First-principles data

[transition-state theory on r2SCAN+rVV10] clean W(110), reaction Ru(tmm)(CO)3 → Ru(tmm)(CO)2* + CO* (Ru(tmm)(CO)3 = tricarbonyl(trimethylenemethane)ruthenium) at a full inhibitor layer of acetic acid (bound by AcOH → C2H3O2* + ½ H2; 7.4 per nm²), less one molecule per cell,, 1.48 nm² cell, gas at 10 Pa (remark: not checked against measurements; a lower path may exist; an unconfirmed saddle; the inhibitors move aside, over an unknown barrier; with estimated vibrations): Arrhenius activation energy at 250 °C, relative to the adsorbed state = 2.09 eV, log10 of the forward prefactor in s⁻¹ at 250 °C, with the adsorbed state as the initial state = 10.4, log10 of the first-order rate constant for reaction of the adsorbed species, in s⁻¹, at 250 °C = -9.7, log kb (base 10, backward reaction, s⁻¹) at 250 °C = -9.3, base-10 logarithm of the reactive sticking coefficient, 250 °C = -25.0
[transition-state theory on rev-vdW-DF2//r2SCAN+rVV10] Cu₂O(100) with 5.6 bridging OH/nm² (model of native copper oxide), reaction O-H* + MoCl5 → O-MoCl4* + HCl at a full inhibitor layer of (dimethylamino)trimethylsilane (bound by SiMe3(NMe2) + H* → SiC3H9* + C2H7N; 2.8 per nm²), 1.43 nm² cell, gas at 10 Pa (remark: not checked against measurements; an unconfirmed saddle; its electronic state is in doubt; the adsorbed precursor is ionized, so this holds only at about one per cell; with estimated vibrations): Arrhenius activation energy at 400 °C, relative to the adsorbed state = 2.26 eV, log10 of the first-order rate constant for reaction of the adsorbed species, in s⁻¹, at 400 °C = -4.3
[transition-state theory on rev-vdW-DF2//r2SCAN+rVV10] amorphous SiO₂ with 4.1 OH per 100 Å² of surface, reaction [C4H9O3P]H* + Mo(NtBu)2(NMe2)2 → [C4H9O3P]Mo(NtBu)2(NMe2)* + HNMe2 (Mo(NtBu)2(NMe2)2 = bis(tert-butylimido)bis(dimethylamido)molybdenum) at a full inhibitor layer of butylphosphonic acid (bound by BuPO3H2 + OH* → PC4H10O3* + H2O; 3.4 per nm²), less one molecule per cell,, 1.45 nm² cell, gas at 10 Pa (remark: not checked against measurements; a lower path may exist; from a constrained structure, not a true saddle; one patch of a glass that a learned potential made; the slab has a lower form; the top may be a constrained point on the way into the layer; with estimated vibrations): Arrhenius activation energy at 250 °C, relative to the adsorbed state = 0.46 eV, log10 of the first-order rate constant for reaction of the adsorbed species, in s⁻¹, at 250 °C = 3.4, base-10 logarithm of the reactive sticking coefficient, 250 °C = -8.2
[transition-state theory on r2SCAN+rVV10] bare cubic TaN(100), distorted, reaction Ru(dmpd)2 → C14H21Ru* + H* (by C-H scission, on the surface's metal atoms; Ru(dmpd)2 = bis(2,4-dimethylpentadienyl)ruthenium), 1.54 nm² cell, gas at 10 Pa (remark: this method missed its lab check on sticking probabilities; includes a rearrangement of the surface; its electronic state is in doubt; other bonds change too; the adsorbed molecule has a nearly broken bond; the ideal slab's distortion is peculiar to this cell): Arrhenius activation energy at 250 °C, relative to the adsorbed state = 0.20 eV, log10 of the forward prefactor in s⁻¹ at 250 °C, with the adsorbed state as the initial state = 13.2, log10 of the first-order rate constant for reaction of the adsorbed species, in s⁻¹, at 250 °C = 11.2